Computed values

According to r2SCAN+rVV10, the reaction Br(g) → Br(surface) on CoSi<sub>2</sub>(111) (Si/Co/Si trilayer termination) + 8.2 Br/nm² (adsorbed on the bare surface) (surface unit cell of 1.10 nm²) (remark: not checked against measurements) has a mean reaction energy (from zero up to this coverage) of -3.13 eV.

At the rev-vdW-DF2//r2SCAN+rVV10 level, the reaction O(g) → O(surface) on initially bare InP(110), after adsorbing 12.2 O per nm² (1.47 nm² cell) (remark: r2SCAN+rVV10 missed its lab check on metals; a rebuilt layer, which a real surface needn't reach) shows a mean reaction energy (from zero up to this coverage) of -6.05 eV.

At the rev-vdW-DF2//r2SCAN+rVV10 level, the reaction OH(surface) + 1/2 Cl2(g) → Cl(surface) + 1/2 O2(g) + 1/2 H2(g) on OH-terminated Si(111) (one OH per top Si) with 2.6 OH per nm² replaced by Cl (surface unit cell of 1.15 nm²) (remark: r2SCAN+rVV10 missed its lab check on metals) shows a mean reaction energy (from zero up to this coverage) of 1.37 eV.

At the RPBE//r2SCAN+rVV10 level, the reaction HBr(g) → HBr(surface, split or whole) on hexagonal La<sub>2</sub>O<sub>3</sub>(0001) dosed from the pristine state to 1.7 adsorbed HBr per nm² (surface unit cell of 1.20 nm²) (remark: not checked against measurements) shows a mean reaction energy (from zero up to this coverage) of -1.38 eV and a mean reaction energy (from 0.8 per nm² up to this coverage) of -1.54 eV.

At the rev-vdW-DF2//r2SCAN+rVV10 level, the reaction O(surface) + 2 HF(g) → 2 F(surface) + H2O(g) on fluorinated monoclinic ZrO<sub>2</sub>(001), with 7.5 bridging F per nm², after replacing 2.8 O per nm² by 2 F each (surface unit cell of 1.07 nm²) (remark: not checked against measurements; a rebuilt layer, which a real surface needn't reach) shows a mean reaction energy (from zero up to this coverage) of -1.54 eV and a mean reaction energy (from 1.9 per nm² up to this coverage) of -1.44 eV.

At the r2SCAN+rVV10 level, the reaction O(surface) + H2S(g) → S(surface) + H2O(g) on initially bare α-quartz SiO2(0001), closed by siloxane bridges, after replacing 2.8 O per nm² by S (surface unit cell of 1.44 nm²) (remark: not checked against measurements) shows a mean reaction energy (from zero up to this coverage) of 1.46 eV and a mean reaction energy (from 1.4 per nm² up to this coverage) of 1.27 eV.

According to rev-vdW-DF2//r2SCAN+rVV10, the reaction HBr(g) → HBr(surface, split or whole) on initially bare rutile SnO2(110), after adsorbing 1.6 HBr per nm² (1.29 nm² cell) (remark: not checked against measurements; sensitive to the slab's thickness) has a mean reaction energy (from zero up to this coverage) of -2.28 eV and a mean reaction energy (from 0.8 per nm² up to this coverage) of -2.30 eV.

According to RPBE//r2SCAN+rVV10, the reaction O(g) → O(surface) on O-covered cubic TaN(100) at a coverage of 7.8 O atoms/nm², starting from the clean surface (surface unit cell of 0.77 nm²) (remark: not checked against measurements; a rebuilt layer, which a real surface needn't reach; r2SCAN+rVV10's magnetism here may be an artefact; the starting surface has a lower form) has a mean reaction energy (from zero up to this coverage) of -6.76 eV.

According to rev-vdW-DF2//r2SCAN+rVV10, the reaction HCl(g) → Cl(surface) + 1/2 H2(g) on Ge(111), with one Cl on each top Ge atom, after adsorbing 4.8 Cl per nm² (1.25 nm² cell) (remark: r2SCAN+rVV10 missed its lab check on metals; a rebuilt layer, which a real surface needn't reach) has a mean reaction energy (from zero up to this coverage) of -0.11 eV.

At the RPBE//r2SCAN+rVV10 level, the reaction HCl(g) → Cl(surface) + 1/2 H2(g) on bare 2×1-reconstructed diamond(100), dimers symmetric, following chlorine adsorption to 19.8 × 10¹⁴ cm⁻² (surface unit cell of 1.01 nm²) (remark: r2SCAN+rVV10 missed its lab check on metals; a rebuilt layer, which a real surface needn't reach; r2SCAN+rVV10's magnetism here may be an artefact) shows a mean reaction energy (from zero up to this coverage) of 0.67 eV.

According to RPBE//r2SCAN+rVV10, the reaction O(surface) + 2 HF(g) → 2 F(surface) + H2O(g) on fluorinated anatase TiO2(101), with 5.2 terminal F and 5.2 bridging F per nm², after replacing 3.4 O per nm² by 2 F each (1.16 nm² cell) (remark: not checked against measurements; a rebuilt layer, which a real surface needn't reach) has a mean reaction energy (from zero up to this coverage) of -0.76 eV and a mean reaction energy (from 2.6 per nm² up to this coverage) of -0.88 eV.

According to rev-vdW-DF2//r2SCAN+rVV10, the reaction N(surface) + 3/2 Cl2(g) → 3 Cl(surface) + 1/2 N2(g) on initially bare ZrN(100) after substitution of 4.8 N per nm², each by 3 Cl (surface unit cell of 0.84 nm²) (remark: not checked against measurements; a rebuilt layer, which a real surface needn't reach) has a mean reaction energy (from zero up to this coverage) of -4.85 eV.

At the rev-vdW-DF2//r2SCAN+rVV10 level, the reaction O(g) → O(surface) on initially bare Ag(111), after adsorbing 4.6 O per nm² (0.86 nm² cell) (remark: r2SCAN+rVV10 missed its lab check; a rebuilt layer, which a real surface needn't reach) shows a mean reaction energy (from zero up to this coverage) of -3.57 eV.

At the HSE06//r2SCAN+rVV10 level, the reaction HCl(g) → HCl(surface, split or whole) on HCl-covered AlN(10-10) (9.7 HCl/nm², initially bare) (surface unit cell of 0.93 nm²) (remark: not checked against measurements; a rebuilt layer, which a real surface needn't reach) shows a mean reaction energy (from 6.5 per nm² up to this coverage) of -0.37 eV.

At the RPBE//r2SCAN+rVV10 level, the reaction 2 N(surface) + 3 H2O(g) → 3 O(surface) + 2 NH3(g) on initially bare GaN(10-10), after replacing 2 N by 3 O at 2.0 places per nm² (surface unit cell of 0.99 nm²) (remark: not checked against measurements) shows a mean reaction energy (from zero up to this coverage) of -2.80 eV and a mean reaction energy (from 1.0 per nm² up to this coverage) of -2.91 eV.

At the r2SCAN+rVV10 level, the reaction 1/2 O2(g) → O(surface) on 4H-polytype SiC(000-1) with a single H on each top C atom, after it has adsorbed 6.1 O per nm² (surface unit cell of 0.98 nm²) (remark: this method missed its lab check on metals; a rebuilt layer, which a real surface needn't reach; on the hexagonally stacked one of this polytype's two terraces; this coverage is unstable against its neighbours, or a lower structure was missed) shows a mean reaction energy (from zero up to this coverage) of -2.39 eV and a mean reaction energy (from 2.0 per nm² up to this coverage) of -2.52 eV.

At the HSE06//r2SCAN+rVV10 level, the reaction HCl(g) → Cl(surface) + 1/2 H2(g) on initially bare GaAs(110), after adsorbing 13.3 Cl per nm² (1.35 nm² cell) (remark: r2SCAN+rVV10 missed its lab check on metals; a rebuilt layer, which a real surface needn't reach) shows a mean reaction energy (from zero up to this coverage) of -0.46 eV.

According to RPBE//r2SCAN+rVV10, the reaction 1/2 S2(g) → S(surface) on Rh(100) slab, initially bare, with S surface coverage of 0.9 atoms per square nanometre (surface unit cell of 1.15 nm²) (remark: r2SCAN+rVV10 missed its lab check) has a mean reaction energy (from zero up to this coverage) of -3.10 eV.

According to RPBE//r2SCAN+rVV10, the reaction 1/2 I2(g) → I(surface) on initially bare TiN(100), after adsorbing 5.6 I per nm² (0.71 nm² cell) (remark: not checked against measurements) has a mean reaction energy (from zero up to this coverage) of -1.07 eV and a mean reaction energy (from 2.8 per nm² up to this coverage) of -0.83 eV.

According to rev-vdW-DF2//r2SCAN+rVV10, the reaction H(g) → H(surface) on monolayer MoS2, after adsorbing 8.6 H per nm² (1.40 nm² cell) (remark: not checked against measurements; a rebuilt layer, which a real surface needn't reach; its electronic state is in doubt) has a mean reaction energy (from zero up to this coverage) of -1.55 eV.

At the rev-vdW-DF2//r2SCAN+rVV10 level, the reaction OH(surface) + 1/2 Br2(g) → Br(surface) + 1/2 O2(g) + 1/2 H2(g) on hydroxylated, reconstructed tetragonal SrTiO<sub>3</sub>(001) with a SrO termination, twofold Sr-bridging OH and lattice OH, following replacement of 3.3 OH per nm² by Br (surface unit cell of 1.21 nm²) (remark: not checked against measurements) shows a mean reaction energy (from zero up to this coverage) of 1.03 eV.

According to RPBE//r2SCAN+rVV10, the reaction 1/2 Cl2(g) → Cl(surface) on Au(100) slab, initially bare, with Cl surface coverage of 3.0 atoms per square nanometre (surface unit cell of 1.34 nm²) (remark: r2SCAN+rVV10 missed its lab check) has a mean reaction energy (from zero up to this coverage) of -0.84 eV and a mean reaction energy (from 0.7 per nm² up to this coverage) of -0.83 eV.

According to HSE06//r2SCAN+rVV10, the reaction HCl(g) → HCl(surface, split or whole) on HCl-covered Cu<sub>2</sub>O(111) (0.8 HCl/nm², initially bare) (surface unit cell of 1.24 nm²) (remark: not checked against measurements; a rebuilt layer, which a real surface needn't reach) has a mean reaction energy (from zero up to this coverage) of -1.24 eV.

According to r2SCAN+rVV10, the reaction Cl(g) → Cl(surface) on initially bare Pd(111), after adsorbing 5.1 Cl per nm² (0.79 nm² cell) (remark: this method missed its lab check; its electronic state is in doubt; r2SCAN+rVV10's magnetism here may be an artefact) has a mean reaction energy (from zero up to this coverage) of -3.37 eV.

At the rev-vdW-DF2//r2SCAN+rVV10 level, the reaction H2S(g) → S(surface) + H2(g) on Ru(10-10) slab, initially bare, with S surface coverage of 13.1 atoms per square nanometre (surface unit cell of 0.92 nm²) (remark: r2SCAN+rVV10 missed its lab check; a rebuilt layer, which a real surface needn't reach; r2SCAN+rVV10's magnetism here may be an artefact) shows a mean reaction energy (from zero up to this coverage) of -1.63 eV.

According to r2SCAN+rVV10, the reaction HCl(g) → HCl(surface, split or whole) on hydroxylated MgO(111), with 13.1 bridging OH per nm², after adsorbing 4.4 HCl per nm² (0.92 nm² cell) (remark: not checked against measurements; a rebuilt layer, which a real surface needn't reach) has a mean reaction energy (from zero up to this coverage) of -0.86 eV and a mean reaction energy (from 2.2 per nm² up to this coverage) of -0.81 eV.